Computed values

- tetragonal Al8CuPt2Rh (space group P422), silver-on-platinum substitution (next to 8 Al and 2 Cu), substituted fraction x = 1/4: PBEsol substitution energy 2.36 eV
- trigonal RbSe (space group P31m), bismuth-on-selenium substitution (site 2 of 2), substituted fraction x = 1/18: PBEsol substitution energy 1.88 eV
- cubic NiRuScZn (space group F-43m), hafnium-on-scandium substitution, substituted fraction x = 1/8: PBEsol substitution energy -0.48 eV
- Ti10Ga6N (space group P-31m), Bi substituting for Ti (site 2 of 3), 1 in 20: r²SCAN substitution energy 2.18 eV
- monoclinic Ge2Si3Sn (space group Cm), bismuth-on-tin substitution (next to 4 Ge), substituted fraction x = 1/6: rVV10 (remark: doubtful: it includes the strain energy of another functional's geometry) substitution energy 0.85 eV
- orthorhombic O2Pb (space group Pnma), aluminum-on-lead substitution, substituted fraction x = 1/8: r2SCAN+SOC (remark: doubtful: it includes the strain energy of another functional's geometry) substitution energy -3.08 eV
- BaMgTe2O7 (space group Ama2), As substituting for O (site 1 of 5), 1 in 28: HSE06 substitution energy 4.49 eV
- SrLaFeSnO6 (space group Pc), Zn substituting for Fe, 1 in 4: AM05 (remark: not the ground state; doubtful: it includes the strain energy of another functional's geometry) substitution energy 0.06 eV